First-principles data

amorphous InGaZnO4 of low density (5.24 g/cm³), In atom (bonded to 5 O and 1 H; to 6 O without the defect; 2.29 Å from the defect) at an O vacancy holding two H (charge +2; as one H on metal and a hydroxyl; the missing O was bonded to 2 In and 1 Ga; nearest metals Ga at 1.8 Å, In at 2.3 Å, In at 2.4 Å, Ga at 3.2 Å and In at 3.4 Å) | HSE06 on r2SCAN geometries (remark: such values missed their lab check, which had only other elements; a learned potential made the glass) | ¹¹⁵In NMR quadrupolar coupling parameter C_Q: -158 MHz